| crystal | case | theory | remark | Al Bader charge (ground state) [e] | Bader atomic charge q(Al) in the core-hole final state, hole charge counted [e] | change in adsorbate Bader electron population from the ground state to the core-hole state (overestimates electron transfer) |
|---|---|---|---|---|---|---|
| hydroxylated alpha-phase Al2O3 (0001) with 15.3 × 10¹⁴ bridging OH groups per cm² | Al atom (bonded to 3 O and Al of the surface) of the adsorbed product of the step O-H* + (O)2AlCl* → (O)3Al* + HCl (earlier: AlCl3 monomer binds at O-H and loses Cl as HCl, then the grafted group loses Cl as HCl to another O-H), adsorbate coverage of 0.73 per nm² | r2SCAN on r2SCAN+rVV10 geometries | the product may have lower forms | 2.47 | 2.88 | 0.59 |